Calculated properties

Calculations on a 2-atom Sb cluster on monolayer WS2 (unreacted with the surface) with r2SCAN+rVV10 (remark: this method missed its lab check) yield an energy of the heaped or upright form less the flat-lying form of 0.07 eV. Calculations on aqueous [NbOF3(H2O)2] (distorted octahedral, singlet) with B3LYP-D4/C-PCM with no outer waters yield a d_min(Nb–F) of 1.910 Å, a length of the longest niobium–fluorine bond of 1.926 Å, a Nb–O(oxo) bond distance of 1.721 Å, a distance from Nb to the nearest coordinated water oxygen of 2.237 Å and a longest Nb–O(H2O) bond of 2.412 Å. Calculations on Ni single atom on defective free-standing 1H-WS2 monolayer with a seven-atom vacancy (1 W + its 6 S neighbours) with RPBE on r2SCAN+rVV10 geometries (remark: the same calculation in r2SCAN+rVV10 missed its lab check; the empty opening is metastable) yield a binding energy at the most stable site, relative to the free atom (positive = bound) of 5.33 eV and a relative energy of the deepest site (zero: adatom on pristine sheet) of -2.96 eV. With ωB97M-V/SMD//B3LYP-D4, we obtain for the second intermediate in the aqueous cleavage of the Si-C bond of Si(OSiH3)2(OH)-CH3 (a cluster model of a low-k organosilicate) by acid hydrolysis with H3O⁺ (3 further explicit waters, etchant at 1 mol/L, dissociative path; at this point: with the bond whole) a Wiberg bond index (WBI) for the Si-C bond to the departing group of 0.17, an intrinsic atomic orbital (IAO) charge on the Si center of 1.99 e and an intrinsic atomic orbital (IAO) charge of the departing carbon of -0.72 e.